Meep, on r2SCAN predicts that SrRhAl3Si3 (Pmm2) has a wire-grid extinction ratio at 365 nm of 35.1 dB and a wire-grid transmittance at 365 nm of 65 %.